{"formula": "AlAs", "sg": "F-43m", "case": "under a constant hydrostatic tension of 2 GPa, in tension along [100], other stresses relaxed, stress and strain counted from the hydrostatic state", "xc": "HSE06 on r2SCAN geometries", "remark": "on a coarse k-mesh that may miss the band edges", "bandgap at the r2SCAN peak stress [eV]": 0.00}
{"formula": "indium zinc oxide (amorphous, 2 In per 1 Zn)", "case": "In atom (bonded to 6 O at 2.08 to 2.41 Å) (the higher in coupling of 2 such), defect-free, quenched sample 7", "xc": "r²SCAN", "remark": "such values missed their lab check, which had only other elements; a learned potential made the glass", "¹¹⁵In NMR quadrupolar coupling parameter C_Q [MHz]": -219, "asymmetry η_Q of the quadrupole coupling tensor": 0.44}
{"formula": "aqueous cleavage of the Si-O bond of Si(CH3)2-O in the ring Si(CH3)2O(SiH2O)3 (a cluster model of a low-k organosilicate) by water", "case": "3 further explicit waters, in pure water, direct path with no adduct", "xc": "ωB97M-V/C-PCM//B3LYP-D4", "remark": "this method missed its lab check", "Gibbs free energy of the reactant complex relative to the separated reactants at 25 °C [kJ/mol]": 33.8, "ΔG_TS vs. isolated reactants (Si–O formation + Si–O scission + 4 H transfers, T = 25 °C) [kJ/mol]": 143.2, "Gibbs free energy change from the separated reactants to the product complex at 25 °C [kJ/mol]": 34.7}
{"formula": "HfS2 (P-3m1) with Ta on 11.1% of the Hf sites (1.7×10²¹ cm⁻³)", "case": "bulk layered crystal, periodic array of neutral dopants, at the undoped r2SCAN+rVV10 lattice, no spin-orbit coupling", "xc": "r2SCAN on r2SCAN+rVV10 geometries", "remark": "not checked against measurements", "net magnetisation per impurity atom [Bohr magnetons]": 0.93, "magnetic moment of the tantalum atom [Bohr magnetons]": 0.36, "spin moment on the atoms adjacent to Ta [Bohr magnetons]": 0.01}
{"formula": "reaction Ru(cymene)(chd)* → Ru(chd)* + cymene* on Ru(10-15) precovered with 5.9 CO per nm²", "case": "1.69 nm² cell, chd: 1,3-cyclohexadiene, cymene: p-cymene", "xc": "r2SCAN+rVV10//rev-vdW-DF2", "remark": "the same calculation in rev-vdW-DF2 missed its lab check on clean surfaces' barriers; the barrier may be too high, as the path starts above the reactants' lowest state; the clean surface was searched harder than the layer; only an estimate, as no saddle converged", "difference in gas-referenced transition-state energy between the covered and clean surfaces (covered − clean) [eV]": 1.96}
{"formula": "clean (110) surface of tungsten", "case": "C atom (in CO; bonded to O, and to 4 W of the surface) of the adsorbed product of the step Co(C5H5)(CO)* → Co(C5H5)* + CO* (earlier: CoCp(CO)2 dissociates at its bond to CO), coverage 0.88 per nm²", "xc": "r2SCAN on r2SCAN+rVV10 geometries", "remark": "the product may have lower forms", "Bader atomic charge q(C) in the electronic ground state [e]": 0.05, "Bader charge on C in the core-hole state, including the charge of the hole [e]": -0.55, "screening electrons gained by the adsorbate with the core hole (Bader count, which overstates charge transfer)": 1.09}
{"formula": "Al(CH3CH(CH2)CH3)2(acac) adsorbed on Al/Ru-terminated RuAl(110)", "case": "acac: acetylacetonate", "xc": "rev-vdW-DF2", "remark": "this method missed its lab check", "ΔE_ads (negative for stable adsorption) [eV]": -2.47, "formation energy referenced to solid Al and gas-phase CH4, H2O and H2 [eV]": 6.07}
{"formula": "zinc-blende GaP", "sg": "F-43m", "case": "Os on Ga's site, charge 0, spin 1/2, about C3v symmetry, nucleus: Os with 4 P at 2.27 to 2.30 Å, part of the defect and with the most spin", "xc": "HSE06", "remark": "transition-metal guests' couplings missed their lab check; much of the isotropic part may be the PAW potential's error; the PAW potential made test molecules' isotropic parts too large; the orbital term is left out, and may be large; the isotropic part lacks core polarization; in a test radical the isotropic part was over 25% off the all-electron value", "smallest-magnitude principal value of the ¹⁸⁹Os hyperfine tensor [MHz]": 79.2, "principal Os-189 HFCC of intermediate magnitude [MHz]": -198, "largest-magnitude principal value of A(¹⁸⁹Os) [MHz]": -198}
{"formula": "monolayer SnS2 on a polar monolayer of α-In2Se3-type Al2Se3", "case": "1×1 on 1×1 cells, the polar layer strained to fit, the polar layer's dipole towards SnS2, which lies on its fourfold side", "xc": "optB86b-vdW", "remark": "not checked against measurements; rough, as the gap is nearly or fully closed", "valence band maximum of SnS2 relative to that of the polar layer [eV]": -1.510, "SnS2 VBM vs. vacuum below the polar layer [eV]": -7.863, "conduction-band offset (CBO) of SnS2 with respect to the polar layer [eV]": -1.582, "E_CB of SnS2 on the vacuum scale (zero in the vacuum beneath the polar layer) [eV]": -6.361}
{"formula": "F-substituted (2.2 N per nm², 3 F per N removed) AlN(10-10) with one F atop each top Al and one H atop each top N", "case": "removal of one surface atom as AlF3(g), 0.93 nm² cell", "xc": "RPBE//r2SCAN+rVV10", "remark": "not checked against measurements; a rebuilt layer, which a real surface needn't reach; an upper bound", "E_rem, lowest value among the sites found, any ligands sourced from the surface [eV]": 1.30}
{"formula": "polar orthorhombic (Pca21) HfO2 with Sc on 12.5% of the cation sites and Mo on 6.25% of the cation sites", "case": "stress-free, one quasi-random Hf26Sc4Mo2O64 cell, lowest unconstrained path found for polarization reversal in 32 formula units", "xc": "r²SCAN", "remark": "not checked against measurements; the saddle is unconfirmed", "energy barrier for polarization reversal [meV per formula unit]": 35.1}
{"formula": "N2H4* → 2 NH2* on NH-precovered Mo(321) (12.6 NH/nm²)", "case": "1.11 nm² cell", "xc": "harmonic transition-state theory on r2SCAN+rVV10//rev-vdW-DF2", "remark": "the same calculation in rev-vdW-DF2 missed its lab check on clean surfaces' barriers; the barrier may be too high, as the path starts above the reactants' lowest state", "log10(k_f/s⁻¹) at 200 °C": 6.8, "log10(k_f/s⁻¹) at 300 °C": 7.8, "log10(k_f/s⁻¹) at 400 °C": 8.5, "base-10 logarithm of the per-site reverse rate constant in s⁻¹ at 300 °C and unit coverages": -29.5}
{"formula": "HfO2", "sg": "Pca21", "case": "zirconium on the hafnium site complexed with a vacancy on the oxygen sublattice, charge -1, spin 1/2, on the O site with 4 Hf at a mean 2.18 Å, about C1 symmetry, nucleus: O with 3 Hf at 2.02 to 2.17 Å, 5.48 Å from the atom with the most spin", "xc": "PBEsol on HSE06 geometries", "remark": "the electron may be partly the host's own", "isotropic ¹⁷O HFCC [MHz]": -5.29, "¹⁷O anisotropic HFCC A_aniso (A∥ = A_iso + 2A_aniso) [MHz]": -0.81, "oxygen-17 quadrupole coupling constant (QCC) [MHz]": 1.52, "local spin population from Voronoi analysis [electrons]": 0.006}
{"formula": "O vacancy with 2 neighboring O replaced by 2 N, near the a-HfO2/a-In2O3 interface", "case": "5.4 Å into the amorphous HfO2 from interface 1", "xc": "HSE06", "remark": "one site in one model; shallow levels aren't counted; involves a charge at which two N have bonded as N2 or its anion; the defect moves or rebonds away from this site", "equilibrium charge state over the entire bandgap of amorphous In2O3 [e]": 6}
{"formula": "Ti–O bond cleavage in Ti(OH)F2-OTi(OH)3 (a cluster model of TiO2) by HCl in aqueous solution", "case": "3 further explicit waters, etchant at 1 mol/L, its parts already together, a path on which the metal first binds the new group", "xc": "ωB97M-V/SMD//B3LYP-D4", "remark": "this method missed its lab check; the vibrations don't confirm a saddle; includes the metal's uptake of water; the metal may hold too few waters; forms with a further bridge, which can be much lower, were left out", "relative electronic energy of TS1 (Ti–Cl bond forming, separated reactants = 0) [kJ/mol]": -80.3}
{"formula": "Co(iPr-dad)2 adsorbed on Si-terminated CoSi2(111) precovered with 4.0 CH3 per nm²", "case": "1.49 nm² cell, iPr-dad: 1,4-diisopropyl-1,4-diazabutadiene", "xc": "rev-vdW-DF2", "longest carbon-carbon bond length in the adsorbate [Å]": 1.53, "length of the longest Co-N bond within the adsorbed species [Å]": 1.88, "length of the longest C-N bond within the adsorbed species [Å]": 1.48}
{"formula": "Si vacancy near the SiO2 interface with fully relaxed (001)-oriented Si0.25Ge0.75", "case": "1.0 Å into the Si0.25Ge0.75 from interface 1, at a site bonded to 1 Ge + 1 O + 2 Si", "xc": "r²SCAN", "remark": "one site in one model; a nearby site is lower; a lower state of another sort isn't counted; includes a wider rearrangement of the stack; its rebonding leaves an atom further out short of a bond; not converged with the cell's size; the same calculation in HSE06 missed its lab check", "U_eff = E(q+1) + E(q−1) − 2E(q) at q = -1 [eV]": 0.39}
{"formula": "zinc-blende ZnSe", "sg": "F-43m", "case": "H on Se's site, charge +1, H relaxed off the site, no free-carrier scattering, 1e20 defects/cm³", "xc": "PBEsol (partly with r2SCAN force constants) + T-matrix and Boltzmann transport", "remark": "the same calculation in r2SCAN missed its lab check on dopants that give free carriers; the defect's scattering is probably a little low", "phonon thermal conductivity at 200 K [W/(m·K)]": 12.4, "phonon thermal conductivity at 400 K [W/(m·K)]": 7.39, "phonon thermal conductivity at 600 K [W/(m·K)]": 5.23}
{"formula": "reaction Rh(acac)(cod)* → Rh(CH3C(O)CHC(CH2)O)(cod)* + H* on Rh(111) precovered with 10.2 Si per nm²", "case": "1.57 nm² cell, acac: acetylacetonate, cod: 1,5-cyclooctadiene", "xc": "rev-vdW-DF2", "remark": "this method missed its lab check on clean surfaces' barriers; it binds differently on the clean surface", "difference in gas-referenced transition-state energy between the covered and clean surfaces (covered − clean) [eV]": -0.18}
{"formula": "O vacancy with added N near the interface of nitrided SiO2 on the polar faces of 4H-SiC", "case": "0.9 Å into the amorphous SiO2 from interface 1, the Si face, (0001), of 4H-SiC against nitrided SiO2", "xc": "r²SCAN", "remark": "one site in one model; not checked against measurements", "energy of the passivation reaction with atoms taken from or returned to N2 molecules, for a Fermi level in the middle of the 4H-SiC band gap (negative when exothermic) [eV]": -0.77, "ΔE_r of passivation by NH3 releasing 3/2 H2 (ΔE_r < 0 exothermic), E_F = midgap of 4H-SiC [eV]": 0.22}
{"formula": "otherwise H-covered Si(001)-2×1", "case": "band of the antisymmetric Si-H stretch of SiH3 bonded to Ge (2 modes per cell) at the reacting site after the step SiH3CH3(g) → SiH3* + CH3* (at the two atoms of one dimer (bare Si and bare Ge)), 2.4 nm² cell", "xc": "r2SCAN+rVV10", "remark": "the product may have lower forms", "intensity-weighted harmonic frequency ΣI_iω_i/ΣI_i [1/cm]": 2214, "anharmonic wavenumber estimated from a Morse potential [1/cm]": 2137, "harmonic wavenumber after deuteration (H → D) [1/cm]": 1599}
{"formula": "alpha-SnO", "sg": "P4/nmm", "case": "N on O's site next to interstitial H, charge 0, C1 but nearly Cs symmetry, local vibrational mode: the 2nd highest of 4, a bend or wag of H across its bond to N", "xc": "HSE06 at r2SCAN's lattice", "harmonic wavenumber [1/cm]": 1046}
{"formula": "an extra N atom in amorphous Ru70Ta30", "case": "in one cell, at the highest saddle of the easiest endless path, with nearby atoms Ru 1.97, Ru 2.00, Ru 2.01, Ru 2.09, Ta 2.13, Ta 2.59 Å away, without zero-point energy", "xc": "r²SCAN", "remark": "not checked against measurements; for H in metallic glasses such barriers are mostly above the measured ones; a learned potential made the glass", "permeation activation energy E_P per atom with respect to N2 gas [eV]": 0.83}
{"formula": "reaction NiCp2(g) + 5 N2H4(g) → Ni(s) + 10 HCN(g) + 10 H2(g)", "xc": "r2SCAN+rVV10//rev-vdW-DF2", "remark": "this method missed its lab check, putting depositions too far uphill", "ΔE_elec of reaction [eV]": 11.55, "ΔG at 200 °C with each gas at 1 bar [eV]": -0.69, "ΔG at 300 °C with each gas at 1 bar [eV]": -2.65, "ΔG at 400 °C with each gas at 1 bar [eV]": -4.65}
{"formula": "InAlP2 (P-4m2) with Cd on 12.5% of the Al sites (1.4×10²¹ cm⁻³)", "case": "ordered alloy, periodic array of neutral dopants, at the undoped r2SCAN lattice, no spin-orbit coupling", "xc": "HSE06 on r2SCAN geometries", "remark": "not checked against measurements; the band is ill-defined at some k-points; the mass is rough, as the band is strongly mixed", "ratio of doped to pristine band group velocity at the Fermi level, with supercell folding corrected for": 1.04}
{"formula": "GaAs", "sg": "F-43m", "case": "interstitial F at the As core of the Lomer edge dislocation, Burgers vector 1/2⟨110⟩, line along ⟨110⟩, glide plane (001), core structure: 5/7 ring, one defect per 16.0 Å of line", "xc": "HSE06 on r2SCAN geometries", "remark": "not checked against measurements; the crystal between the cell's cores is strongly sheared", "most stable charge state at the dislocation core with the Fermi level 47% of the way up the gap [e]": -1, "thermodynamically stable defect charge state in bulk, E_F at 47% of the band gap above the VBM [e]": -1, "(+1/-1) transition level above the bulk valence band maximum for the defect in bulk material [eV]": 0.23}
{"formula": "rutile (TiO2)", "case": "nickel on the titanium site, net spin 0 μB at charge 0 and 1 μB at charge -1", "xc": "DD-r2SCAN", "remark": "the same atoms are lower as another defect; the spin is unsure; a lower electronic state was found; depends on the cell's size; such values missed their lab check", "vertical emission energy for recombination of a conduction band electron with the defect in charge state 0 [eV]": 1.89}
{"formula": "MoC", "sg": "P-6m2", "case": "vacancy-assisted rhodium migration, on C's site, paired with a vacancy of C", "xc": "optB86b-vdW on r2SCAN geometries", "remark": "not checked against measurements; an upper bound; activation energies built on it missed their lab check", "migration energy in the (001) plane [eV]": 2.86, "E_m (3D), upper bound [eV]": 4.49, "highest saddle-point energy for solute jumps, relative to the most stable solute–vacancy pair [eV]": 1.14}
{"formula": "the gas-phase ligand exchange WH(O)F3 + BH3 → WH2(O)F2 + BH2F", "xc": "ωB97X-D3(BJ)", "reaction entropy change ΔS at 298 K and a pressure of 1 bar [J/(mol K)]": 18.4, "ΔZPE of reaction [kJ/mol]": 4.4}
{"formula": "amorphous InGaZnO4 with 6.9 OH per nm²", "case": "band of the umbrella of SiH3 bonded to O (mixed with the antisymmetric deformation of SiH3 bonded to O; one mode per cell) at the reacting site before the step O-SiH3* + H2O → O-SiH2(OH)* + H2 (earlier: SiH3(NiPr2) binds at O-H and loses NiPr2 as HNiPr2), 1.2 nm² cell", "xc": "GGA-PBEsol", "remark": "not checked against measurements; one small patch, and a learned potential made the glass; rough, from few k-points", "infrared intensity per cell, sum of the two in-plane polarizations [km/mol]": 160}
{"formula": "amorphous In-Ga oxide (In:Ga = 1:2)", "case": "In atom (bonded to 5 O at 2.08 to 2.24 Å), defect-free, quenched sample 5", "xc": "HSE06 on r2SCAN geometries", "remark": "such values missed their lab check, which had only other elements; a learned potential made the glass", "¹¹⁵In NMR quadrupolar coupling parameter C_Q [MHz]": -149}
{"formula": "amorphous mixed oxide of indium, gallium and zinc in the atomic proportions 5:1:3", "case": "O atom (bonded to 2 In and 1 Ga; 2.99 Å from the defect) at an O vacancy holding one H (charge -1; as H on metal; the missing O was bonded to 4 In; nearest metals In at 1.8 Å, In at 1.9 Å, In at 2.1 Å, In at 2.8 Å and Ga at 3.7 Å)", "xc": "LAK on r2SCAN geometries", "remark": "such values missed their lab check; a learned potential made the glass; it may ionize in a larger cell; metals trap two of the electrons, and in HSE06 such forms are almost never as stable as charge +1", "electric quadrupole coupling constant C_Q of the O-17 nucleus [MHz]": 4.53}